crystal & space group & system & functional & result \\
\hline
WMoS4 & Cm, monoclinic & 2D sheet, 1 monolayer & DFT (LDA) & cleavage energy 0.33 J m-2 \\
Ti2WAl9 & P4/mmm, tetragonal & substitutional Zr on the Ti site, 1 in every 4 substituted & DFT-PBEsol & substitution energy E_sub -0.35 eV \\